Calculated properties

(100)-oriented tetragonal Al4CoRu3 surface in I4/mmm, 10.4 Å film by LDA -> work function φ 5.0 eV
orthorhombic GaAlIn2NAs3 in Aem2 by PBEsol -> volume per atom 22 A^3/atom
(11-20)-oriented trigonal RuLaSbO6 surface in P312, 5.3 Å film by PBEsol -> electron affinity χ 5.4 eV
tetragonal LuOBiS2 in P4/nmm by r2SCAN+D3(BJ) -> volume per atom 21 A^3/atom